DFT results

With PBEsol on HSE06 geometries, we obtain for a W_Ga center in cubic gallium arsenide (charge +1, spin 1, about Td symmetry, nucleus: Ga with 4 As at 2.45 to 2.46 Å, 8.01 Å from the atom with the most spin, mean of 12 alike) (remark: the isotropic part lacks core polarization) a gallium-69 contact hyperfine constant of 3.05 MHz and an anisotropic part (A∥ − a_iso)/2 of the ⁶⁹Ga hyperfine interaction of 0.23 MHz. With r2SCAN on HSE06 geometries, we obtain for the Mn_Ga-Va_N complex in wurtzite gallium nitride (charge -1, spin 2, about C1 symmetry, nucleus: Ga with 4 N at 1.92 to 1.96 Å, 5.36 Å from the atom with the most spin) (remark: may be spin-contaminated; the isotropic part lacks core polarization; in a test radical the isotropic part was over 25% off the all-electron value) a gallium-69 contact hyperfine constant of -15.2 MHz and an anisotropic part (A∥ − a_iso)/2 of the ⁶⁹Ga hyperfine interaction of -0.41 MHz. Calculations on the Mg_Ga-Va_P complex in cubic gallium phosphide (charge -1, spin 1/2, about Cs symmetry, nucleus: Ga with 4 P at 2.35 to 2.36 Å, 3.95 Å from the atom with the most spin, mean of 2 alike) with r2SCAN on HSE06 geometries (remark: the isotropic part lacks core polarization; in a test radical the isotropic part was over 25% off the all-electron value) yield a gallium-69 contact hyperfine constant of 119 MHz and an anisotropic part (A∥ − a_iso)/2 of the ⁶⁹Ga hyperfine interaction of 6.41 MHz. With r2SCAN on HSE06 geometries, we obtain for the Sn_Ga-Va_Ga complex in β-gallium oxide (space group C2/m) (charge 0, spin 1, on the Ga site with 4 O at a mean 1.84 Å and the Ga site with 4 O at a mean 1.84 Å, about C2h symmetry, nucleus: Ga with 4 O at 1.83 to 1.88 Å, 3.27 Å from the atom with the most spin, mean of 4 alike) (remark: the isotropic part lacks core polarization; in a test radical the isotropic part was over 25% off the all-electron value) a gallium-69 contact hyperfine constant of -1.66 MHz and an anisotropic part (A∥ − a_iso)/2 of the ⁶⁹Ga hyperfine interaction of 0.20 MHz.